Calculated properties

Al4Cr2O9 [P-3c1], (01-11) surface plane, terminated by half a layer of O over Al, half a layer of O and O
functional: r2SCAN+U
calculated Eg(surface): 1.39 eV

eta2-CuAl, P in dilute solid solution
functional: r²SCAN
remark: it replaces Al; with a chemical potential of -0.26 eV for the replaced atom
E_sol relative to the pure solute element: 0.88 eV

Sr2ZnBiP [P21/m], Zn vacancy
functional: r2SCAN+rVV10 with HSE06 band edges
acceptor ionization energy (0/-): 0.12 eV
transition level ε(0/-) measured down from the CBM: 0.72 eV
transition level ε(-/2-) measured from the VBM: 0.30 eV
transition level ε(-/2-) measured down from the CBM: 0.54 eV

orthorhombic MgSiO3 perovskite, (120) surface plane, terminated by O over O and MgO
functional: r²SCAN
energy of occupied surface states above the valence band maximum: 0.21 eV
energy separation of unfilled surface states below the conduction-band bottom: 1.43 eV
isotropic surface stress f (tensile positive): 0.8 N/m

4H-SiC, Zr_{i} diffusion, neutral, unpaired electrons: 2
functional: HSE
remark: If the spin changes on the way, to 0 unpaired electrons, the barrier in r2SCAN could be as low as 1.45 eV; If the spin changes on the way, to 0 unpaired electrons, the barrier in HSE06 could be as low as 1.50 eV; this method missed its lab check
energy barrier for diffusion within the (0 0 1) plane: 1.98 eV

Zr3O3N2 [Cmcm], C incorporated on the N sublattice
functional: r2SCAN with HSE06 band edges
remark: further charges may be stable
emission linewidth at 300 K for electron capture by the 0 charge state: 0.54 eV

MnPt2Te6 [C2/m]
functional: HSE
calculated band gap of the monolayer: 0.16 eV

Ag2Ti4O9 [C2/m], Co incorporated on the Ti sublattice, site 4i at 0.3 0 0.61
functional: r2SCAN with HSE06 band edges
transition level ε(+/0) measured from the VBM: 0.47 eV
donor ionization energy (+/0): 2.71 eV
acceptor ionization energy (0/-): 0.88 eV
transition level ε(0/-) measured down from the CBM: 2.30 eV
transition level ε(-/2-) measured from the VBM: 1.47 eV
transition level ε(-/2-) measured down from the CBM: 1.70 eV

TaRhS4 [Pmn21]
functional: r2SCAN+rVV10
energy above the ground-state hull: 0.0 meV per atom
cohesive energy Ec: 5.36 eV/atom
mass density: 5.91 g/cm^3
formation energy with SOC: -0.943 eV/atom

HoSe2 [P4/nmm], (001) surface plane, terminated by Se over Ho
functional: r²SCAN
isotropic surface stress f (tensile positive): 2.8 N/m

zinc blende CdTe [F-43m], complex of In incorporated on the Cd sublattice and a Cd vacancy defect
functional: HSE
transition level ε(+/-) measured from the VBM: 0.33 eV
transition level ε(+/-) measured down from the CBM: 1.19 eV

Sr2MoO4 [Pbca], (001) surface plane, terminated by half a layer of O over O, Sr2Mo, O, 2 O and O, from the bulk band edges
functional: r2SCAN+U
EA: 2.70 eV

Hg2CdZnS4 [I-42m], Li incorporated on the Cd sublattice, in the growth that favours it most
functional: r2SCAN with HSE06 band edges
energy of defect formation with the Fermi level at the gap centre: 0.32 eV

alpha-quartz SiO2 [P3221], C on Si's site next to interstitial F
functional: HSE
remark: C_Si–F_i can rearrange into a lower defect; F_i can rearrange into a lower defect
E_bind for (C_{Si}-F_{i}) (q = -2) from C_{Si} (q = 0) + F_{i} (q = -1) + e⁻ (energy released on pairing): -0.63 eV

SrCaPd2Zn [Imm2], (011) surface plane, terminated by Pd over Sr and, on the other side, terminated by Zn over Pd and Ca
functional: r²SCAN
surface energy γ̄ (mean of top and bottom surfaces): 0.87 J/m^2
average isotropic surface stress (positive = tensile): 0.7 N/m

hexagonal GaN, complex of As incorporated on the N sublattice and C incorporated on the Ga sublattice
functional: r²SCAN
remark: As_N–C_Ga can rearrange into a lower defect
metastable transition level ε(3+/2+) measured from the VBM: -0.11 eV